Computed values

dried a-SiO2 with strained, exposed Si sites and 1.4 free OH/nm², reaction [C6H5N]H* + MoO2Cl2 → [C6H5N]MoO2Cl* + HCl at a full inhibitor layer of aniline (bound by aniline → C6H6N* + H*; 1.4 per nm²), less one molecule per cell,, in-plane cell area 1.45 nm², pressure of the gas 10 Pa by transition-state theory on HSE06-D3(BJ)//r2SCAN+rVV10 (remark: not checked against measurements; its electronic state is in doubt; one patch of a glass that a learned potential made; the slab has a lower form; with estimated vibrations) => log10 k_fwd (k_fwd in s⁻¹, adsorbed reactant) at 400 °C 3.7
amorphous Si3N4 with 4.3 NH2 and 4.3 NH per nm², reaction Mo(CO)6 → MoC6O6(NH2)* (in which the surface's Si-N bond parts, with what it took from the surface in brackets) at a full inhibitor layer of butylamine (bound by BuNH2 → C4H11N*; 1.7 per nm²), less one molecule per cell,, 1.16 nm² cell, gas at 10 Pa by transition-state theory on ωB97M-V//r2SCAN+rVV10 (remark: not checked against measurements; its edge-sharing tetrahedra may be unusually reactive; one patch of a glass that a learned potential made; the slab has a lower form; with estimated vibrations) => log10 k_fwd (k_fwd in s⁻¹, adsorbed reactant) at 250 °C -3.7
amorphous Al2O3 with 7.2 OH per nm², reaction O-H* + HfCl4 → O-HfCl3* + HCl at a full inhibitor layer of ethanol (bound by EtOH + OH* → C2H5O* + H2O; 5.4 per nm²), 1.11 nm² cell, gas at 10 Pa by transition-state theory on HSE06-D3(BJ)//r2SCAN+rVV10 (remark: not checked against measurements; one patch of a glass that a learned potential made; the slab has a lower form; with estimated vibrations) => log10 k_fwd (k_fwd in s⁻¹, adsorbed reactant) at 250 °C 3.1